First-principles data

BH₃ adsorbed on OH-terminated amorphous SiO₂ (4.1 OH nm⁻²), coverage 0.69 per nm², intact by r²SCAN+rVV10 (remark: this method missed its lab check; one small patch, and a learned potential made the glass; counts from the monomer, though the vapour can be largely dimers; the surface is metastable, as it has a lower form; at best metastable, as a reacted form is lower in r2SCAN+rVV10) → adsorption energy E_ads (negative = exothermic) -1.03 eV
I* on Ni/Si-terminated NiSi(111) by optB88-vdW//rev-vdW-DF2 (remark: the same calculation in rev-vdW-DF2 missed its lab check) → E_ads (negative if bound) -2.80 eV, reaction energy of formation from gaseous HI and gaseous H₂ -1.72 eV
adsorbed MoO₂Cl₂ on the hydroxylated (1̄11) surface of monoclinic ZrO₂, with 4.5 bridging OH groups per nm², coverage 0.75 per nm², intact by RPA+rSE@PBEsol//r²SCAN+rVV10 (remark: not checked against measurements; a bond of the surface opens) → adsorption energy E_ads (negative = exothermic) -2.70 eV
AlH₂(Me-amd) on Al/Ni-terminated NiAl(110), Me-amd: N,N'-dimethylacetamidinate by r²SCAN+rVV10//rev-vdW-DF2 (remark: the same calculation in rev-vdW-DF2 missed its lab check) → E_ads (negative if bound) -2.62 eV, formation energy relative to Al(s), CH₄(g), NH₃(g) and H₂(g) 2.14 eV